Calculated properties

1. BiSc6Se4 (space group Cmcm), (130) surface: r²SCAN E_vac − EF 3.18 eV
2. trigonal Na6OTe2 (space group P-3m1, #164): r²SCAN+rVV10 incompressibility 28 GPa
3. orthorhombic AlSiCN (space group Pca21, #29): AFQMC on cohesion (with the RPA's size correction) atomisation energy per atom calculated with AFQMC 6.113 eV/atom, ratio of the correlation contribution to the total cohesive energy 33 %
4. monoclinic aluminum orthoniobate (AlNbO4) (space group C2/m, #12): r²SCAN shear modulus 121 GPa, Young's modulus of elasticity 306 GPa
5. trigonal VAl2Te4 (space group P-3m1, #164): r²SCAN+rVV10 mass per unit volume 4.88 g cm⁻³, formation energy with respect to competing phases 1 meV atom⁻¹, cohesive energy of the solid 3.76 eV/atom
6. FeCo4 (space group I4/m): the RPA on formation and cohesion (on r²SCAN's orbitals) (remark: from ferromagnetic hcp Co) formation energy from exact exchange plus RPA correlation (EXX+RPA) 0.01 eV/atom
7. KScSiO4 (space group P31c): r²SCAN net spin moment 0.00 μ_B/atom
8. ScTi2Co3 (space group P4/mmm), (111) surface: r²SCAN surface energy σ 2.34 J m⁻²
9. monoclinic tetrachlorodiphosphine (P2Cl4) (space group P21/c, #14): G0W0 with the Bethe-Salpeter equation (from r²SCAN) calculated optical band gap (G0W0-BSE) 3.03 eV, lowest zero-momentum exciton energy EX (G0W0/BSE) 3.03 eV, calculated Eb of the optical-gap exciton 0.98 eV
10. tetragonal SnTi4Sb (space group I4mm, #107): r²SCAN volume per atom 19.0 Å3/atom
11. MnAlB4 (space group P6/mmm), no spin: r²SCAN mass per unit volume 4.40 g cm⁻³, cohesive energy of the solid 5.24 eV/atom, DOS at the Fermi level 0.91 per eV per atom
12. monoclinic V3BaO8 (space group P21/m, #11): HSE volume per atom 13.6 Å3/atom
13. orthorhombic Ta2Ba2O7 (space group Cmcm, #63): r²SCAN mass per unit volume 7.64 g cm⁻³, formation energy with respect to competing phases 14 meV atom⁻¹, cohesive energy of the solid 6.92 eV/atom
14. SrCuF4 (space group I4/mcm): r²SCAN+U shear modulus 27 GPa, Young's modulus of elasticity 73 GPa
15. trigonal AuGdTe2 (space group P3m1, #156): HSE calculated minimum direct energy gap 0.98 eV
16. K2NiF4-type dibarium stannate: AFQMC on cohesion (with the RPA's size correction) atomisation energy per atom calculated with AFQMC 5.23 eV/atom, ratio of the correlation contribution to the total cohesive energy 40 %
17. orthorhombic Mn5Ge (space group Cmmm, #65): r²SCAN shear modulus 51 GPa, Young's modulus of elasticity 123 GPa
18. trigonal MnZn3S4 (space group P3m1, #156): r²SCAN+rVV10 calculated E_gap 2.47 eV
19. tetragonal MnCeLi2O4 (space group I-4m2, #119): r²SCAN+U mass per unit volume 4.96 g cm⁻³, formation energy with respect to competing phases 63 meV atom⁻¹
20. FeIr3 (space group Pm-3m), (111) surface: r²SCAN surface energy σ 2.30 J m⁻²
21. monoclinic ZnCd2Hg2Te5 (space group Cm, #8), (510)-oriented surface: r²SCAN+rVV10 surface energy σ 0.33 J m⁻²
22. V2H (space group C2/m): r²SCAN (remark: the crystal is unstable) energy required to liberate one H2 molecule 1.08 eV per molecule
23. rhombohedral Au3K3Sb2 (space group R-3m, #166): HSE calculated minimum direct energy gap 1.42 eV
24. orthorhombic Co5CaAs3 (space group Cmcm, #63): r²SCAN net spin moment 0.00 μ_B/atom